BaBC3N3 [#167]
functional: r2SCAN, of the electrons alone, at long wavelengths
optical refractive index: 1.989
Δn: 0.289